r²SCAN gives CaNb2N4 (Pnma) a magnetic moment of 0.00 μB per atom.